Crystal	Space group	Method	Remark	Energy of mixing from PbCd5S6 and PbCd5Te6 in the R3 structure [meV/atom]
PbCd5Te2S4	P1	HSE06	doubtful: it includes the strain energy of another functional's geometry	10.04